Computed values

RPBE//rev-vdW-DF2 gives the reaction AlH3(N(CH3)3)* → AlH3* + N(CH3)3* on Al/Co-terminated CoAl(110) precovered with 6.6 CO per nm² (A = 0.91 nm²) (remark: no saddle, and the path may rise further) an activation energy along the proposed path, from the adsorbed reactant of 0.63 eV and an E_max of the proposed path vs. gas-phase reactant of -0.78 eV.
harmonic transition-state theory on r²SCAN+rVV10//rev-vdW-DF2 predicts that the reaction N2H4* → NH2NH* + H* on Ru(0001) precovered with 5.9 CH3 per nm² (1.02 nm² cell) (remark: the same calculation in rev-vdW-DF2 missed its lab check on clean surfaces' barriers) has a log10 of the forward rate coefficient in s⁻¹ at 200 °C of 6.7, a log10 of the forward rate coefficient in s⁻¹ at 300 °C of 7.9, a log10 of the forward rate coefficient in s⁻¹ at 400 °C of 8.7 and a base-10 logarithm of the per-site reverse rate constant in s⁻¹ at 300 °C and unit coverages of 2.0.
DFT (LDA) predicts that vacancy-compensated La-doped Pca2₁ HfO2 (La on 12.5% of cation sites, vacancies on 3.12% of O sites) with the dopants filling adjacent cation planes normal to b in turn (unstrained Hf28La4O62 supercell) (remark: not checked against measurements) has an average ion-clamped dielectric constant ε∞ of 5.09.
DFT-HSE06 gives an interstitial O atom close to the interface between SiO2 and 4H-SiC(11-20) (1.0 Å from interface 2 in a-SiO2, bonded to 2 Si for q = +2 and to 2 Si for q = -2) (remark: one site in one model; the defect moves or rebonds away from this site; its depth differs with its charge) an integrated spin density in charge state +1 of 1 μB, a shortest interatomic distance from the O atom to a bonded neighbour, C, charge state +1 of 1.154 Å, a Q(O) from IAO analysis, charge state +1 of -0.24 e and a maximum on-site spin moment from Hirshfeld partitioning, on C, charge state +1 of 0.39 μB.